Computed values

With LDA, we obtain for cubic ZrB12(001) [Fm-3m, #225] (t_film = 7.4 Å) a work function of 5.64 eV.
With r2SCAN-L, we obtain for Au(Cu) (site 1 of 4) in ζ-Cu10Sn3 [P6_3/m, #176] (1-in-20 replacement) (remark: doubtful: it includes the strain energy of another functional's geometry) a substitution energy of -0.08 eV.
Calculations on the (100) surface of RbMgMnCl6 [C2] (9.8 Å film) with HSEsol yield a largest spin moment on one atom of 3.843 μB.
Calculations on monoclinic Ag4MnCoAl2S8 [C2, #5] with HSE06 yield a largest spin moment on one atom of 4.249 μB.
With r2SCAN+SOC, we obtain for neutral Pt(Mg) (site 2 of 3) in orthorhombic Mg5Pt6Al [Immm, #71] (periodic cell with 24 atoms) a density of states within about 0.4 eV of the Fermi level of 0.247 states/eV per atom.
With HSEsol, we obtain for a nanosheet of trigonal SnBr2 [P-3m1, #164] (2 ML) an electron affinity of 4.19 eV.
Calculations on neutral Pb(i) in orthorhombic Ba3Ti2PbO9 [Amm2, #38] (30-atom supercell, referenced to the pure elements) with WC (remark: doubtful: it includes the strain energy of another functional's geometry) yield a defect formation energy of 7.66 eV.
With PBEsol, we obtain for Zr3AlCN [P-3m1] a lattice constant a of 3.270 Å and a lattice constant c of 19.61 Å.
In the lab, bulk NaCl (NaCl type, Fm-3m) shows a band gap of 8.5 eV. With MS2, we obtain for NaCl(001) (t_film = 8.4 Å) a computed band gap of 5.62 eV.
With PBEsol+SOC, we obtain for tetragonal Hf2Ir [I4/mcm, #140] a density of states within about 0.4 eV of the Fermi level of 0.956 states/eV per atom.
Calculations on a neutral I-on-Te antisite in vacancy-ordered double perovskite Rb2TeI6 [P4/mnc] (36-atom cell) with r2SCAN yield a mean outward shift of the defect site's first shell of neighbours of 0.113 Å and a largest shift of a host atom of 0.369 Å.
Calculations on S substituting for C (site 2 of 4) in Zr6NbMoC8 [C2/m] (1 in 24) with r2SCAN (remark: doubtful: the cell's symmetry or starting geometry may have kept it from a lower structure) yield a density of states within about 0.4 eV of the Fermi level of 0.235 states/eV per atom.